Calculated properties

When the reaction O-Zr(C5H5)(NMe2)2* + O3 → O-Zr(C5H5)(NMe2)(NMeCH2-OOOH)* (oxidant's insertion; following O-H* + ZrCp(NMe2)3 → O-Zr(C5H5)(NMe2)2* + HNMe2; the grafted Zr is bonded to two O of the surface) on hydroxylated monoclinic ZrO2(-111), with 4.5 bridging OH per nm² (1.33 nm² cell) is calculated with r2SCAN+rVV10 (remark: an electron probably moves on adsorption; other bonds change too; the surface has already gained unpaired spins), the zero-point energy correction to the activation energy from the adsorbed state is -0.12 eV.
We ran r2SCAN+rVV10 on the reaction Si-H* + AlMe2Cl → Si-Me* + AlHMeCl (ligand's swap with surface hydrogen) on H/Si(100)-(2×1) with one H at each end of every dimer (cell area 1.18 nm²) and found that its zero-point energy correction to the activation barrier from the adsorbed state is 0.03 eV, its zero-point vibrational energy (ZPVE) correction to the transition state energy with respect to the isolated reactants is 0.05 eV, its ΔZPE_ads (pre-reaction state) is 0.02 eV and its zero-point contribution to the reaction energy, with reactants and products each at infinite separation is 0.00 eV.
When the reaction O-Ta(NMe2)3(OH)* + H2O → O-Ta(NMe2)2(OH)2* + HNMe2 (co-reactant's ligand exchange; following O-H* + Ta(NMe2)5 → O-Ta(NMe2)4* + HNMe2 and then O-Ta(NMe2)4* + H2O → O-Ta(NMe2)3(OH)* + HNMe2; the grafted Ta is bonded to one O of the surface) on α-cristobalite SiO2(101) with 4.9 single silanols per nm² (1.63 nm² cell) is calculated with r2SCAN+rVV10, the zero-point energy correction to the activation barrier from the adsorbed state is -0.06 eV, the zero-point vibrational energy (ZPVE) correction to the transition state energy with respect to the isolated reactants is 0.08 eV, the ΔZPE_ads (pre-reaction state) is 0.14 eV and the zero-point contribution to the reaction energy, with reactants and products each at infinite separation is 0.14 eV.
When the etch step ClF3(g) → ClF2 (on 1 In and 1 O) + F (on 2 In) (ClF3 breaking its Cl-F bond) on bare C-type (bixbyite) In<sub>2</sub>O<sub>3</sub>(111) (cell area 1.78 nm²) is calculated with r2SCAN+rVV10, the ZPE correction to the activation energy from the adsorbed state is -0.01 eV, the zero-point correction to the barrier measured from the separated reactants is 0.01 eV, the vibrational zero-point correction to ΔE<sub>ads</sub> of the unreacted molecule is 0.01 eV and the zero-point energy difference, product minus isolated reactants is 0.02 eV.
When the etch step (*N)2(*NH)Ti(NH2) + HCl(g) → (*N)2(*NH)TiCl + NH3(g) (HCl replacing NH2; Ti in place of the reacting Si atom) on β-Si<sub>3</sub>N<sub>4</sub>(0001) with a mixed termination of 6.0 NH<sub>2</sub> nm⁻² and 6.0 NH nm⁻² (cell area 1.50 nm²) is calculated with r2SCAN+rVV10 (remark: the saddle covers only a later part of the step), the zero-point correction to the activation barrier (from the start of the path) is -0.04 eV and the zero-point correction to the barrier measured from the separated reactants is 0.20 eV.
We ran r2SCAN+rVV10 on the reaction SiH(NMe2)3 → SiH(NMe2)2* + NMe2* (dissociative adsorption) on bare α-Al2O3(0001) (1.37 nm² cell) and found that its zero-point energy correction to the activation barrier from the adsorbed state is -0.02 eV, its zero-point vibrational energy (ZPVE) correction to the transition state energy with respect to the isolated reactants is 0.01 eV and its ΔZPE_ads (pre-reaction state) is 0.04 eV.
We ran r2SCAN+rVV10 on the reaction N-H* + SiH2Cl2 → N-SiH2Cl* + HCl (first ligand exchange) on NH-terminated TiN(111) with NH at every N site of the next layer (0.93 nm² supercell) and found that its zero-point energy correction to the activation energy from the adsorbed state is 0.02 eV, its difference in zero-point energy between the transition state and the separated reactants is 0.03 eV, its zero-point vibrational contribution to ΔE<sub>ads</sub> in the pre-reaction state is 0.01 eV and its ΔE<sub>ZPE</sub> of the overall reaction, from separated reactants to separated products is -0.08 eV.
When the reaction Ti(NMe2)4 → Ti(NMe2)3* + NMe2* (dissociative adsorption) on bare AlN(10-10) (0.93 nm² cell) is calculated with r2SCAN+rVV10 (remark: crowded by its periodic images), the zero-point energy correction to the activation energy from the adsorbed state is -0.02 eV and the difference in zero-point energy between the transition state and the separated reactants is 0.00 eV.
We ran r2SCAN+rVV10 on the reaction O-H* + AlHMe2 → O-AlMe2* + H2 (first ligand exchange) on hydroxylated monoclinic-phase HfO<sub>2</sub>(-111) at 2.3 terminal plus 2.3 bridging OH per nm² (cell area 1.31 nm²) and found that its zero-point energy correction to the activation barrier from the adsorbed state is -0.12 eV, its zero-point vibrational energy (ZPVE) correction to the transition state energy with respect to the isolated reactants is 0.01 eV, its ΔZPE_ads (pre-reaction state) is 0.12 eV and its zero-point contribution to the reaction energy, with reactants and products each at infinite separation is -0.10 eV.
When the etch step (*AsH)(*Cl)InCl2 → the surface without it + InCl3(g) (InCl3 leaving; once the site has reacted with 3 HCl) on clean InAs(110) (1.57 nm² supercell) is calculated with r2SCAN+rVV10 (remark: it's only for a move to another site; the saddle may be that of another motion), the zero-point-energy contribution to the activation barrier is -0.02 eV.
When the etch step *Ga + *OH + HCl(g) → *Ga-Cl + H2O(g) (HCl turning OH into H2O) on GaAs(110), with one OH on each top Ga and one H on each top As (1.35 nm² cell) is calculated with r2SCAN+rVV10 (remark: the saddle covers only a later part of the step; the surface is metastable, as it has a lower form), the zero-point energy (ZPE) contribution to the barrier height, relative to the path's starting point is 0.00 eV and the ΔZPE‡ (separated reactants → TS) is 0.13 eV.
We ran r2SCAN+rVV10 on the ligand transfer F* + Ga(CH3)3 → CH3* + GaF(CH3)2, which hands CH3 to a top In atom (originally bonded to 6 F) on InF<sub>3</sub>(01-12) (1.17 nm² supercell) (remark: a ligand has nearly transferred in the adsorbed state; the saddle may be that of another motion) and found that its zero-point correction to the activation barrier from the adsorbed state is -0.04 eV.
When the etch step (*Si)2(*SiCl)GeCl + HCl(g) → (*Si)(*SiCl)GeCl2 + *SiH (HCl breaking the Ge-Si back bond) on Cl-covered Si<sub>0.5</sub>Ge<sub>0.5</sub>(100) surface (2×1, 1 Cl on each dimer atom) (1.22 nm² slab cell, reaction at the Ge with starting bonds of 2.16 Å to Cl and 2.40, 2.41 and 2.46 Å to Si, of which the 2.41 Å one is cleaved) is calculated with r2SCAN+rVV10 (remark: one random arrangement of the alloy), the ZPE correction to the activation energy from the adsorbed state is -0.09 eV, the zero-point correction to the barrier measured from the separated reactants is -0.06 eV, the vibrational zero-point correction to ΔE<sub>ads</sub> of the unreacted molecule is 0.02 eV and the zero-point energy difference, product minus isolated reactants is 0.06 eV.
When the etch step SOCl2(g) → 2 Cl (each on 1 W) + SO (on 1 O) (SOCl2 breaking its S-Cl bond) on unmodified (001) face of monoclinic-phase WO<sub>3</sub> (1.08 nm² supercell) is calculated with r2SCAN+rVV10, the zero-point correction to the activation barrier from the adsorbed state is -0.01 eV, the ΔZPE‡ (separated reactants → TS) is 0.02 eV, the change in zero-point energy on adsorption, before reaction is 0.03 eV and the difference in zero-point vibrational energy between the product and the separated reactants is 0.05 eV.
We ran r2SCAN+rVV10 on the ligand transfer F* + SiBr4 → Br* + SiFBr3, which hands Br to a top Zn atom (originally bonded to 5 F) on ZnF<sub>2</sub>(110) (1.65 nm² supercell) and found that its zero-point correction to the activation barrier from the adsorbed state is -0.02 eV, its ΔZPE‡ (separated reactants → TS) is -0.01 eV, its change in zero-point energy on adsorption, before reaction is 0.01 eV and its zero-point contribution to the reaction energy with reactants and products both at infinite separation is 0.01 eV.
When the ligand transfer Cl* + Zn(C2H5)2 → C2H5* + ZnCl(C2H5), which hands C2H5 to a top Ga atom (originally bonded to 3 N and 2 Cl) on Cl-covered GaN(0001) having three Cl atoms for each four uppermost Ga (1.05 nm² supercell) is calculated with r2SCAN+rVV10 (remark: the polar slab has an unscreened field), the zero-point energy (ZPE) contribution to the barrier height, relative to the path's starting point is 0.01 eV, the ΔZPE‡ (separated reactants → TS) is 0.02 eV and the change in zero-point energy on adsorption, before reaction is 0.1 eV.
When the reaction O-H* + Ga(NMe2)3 → O-Ga(NMe2)2* + HNMe2 (first ligand exchange) on hydroxylated β-Ga<sub>2</sub>O<sub>3</sub>(010) with 5.8 terminal and 5.8 bridging OH/nm² (1.37 nm² supercell) is calculated with r2SCAN+rVV10 (remark: the saddle covers only a later part of the step), the zero-point-energy correction to the energy barrier from the initial state of the path is 0.00 eV and the difference in zero-point energy between the transition state and the separated reactants is 0.10 eV.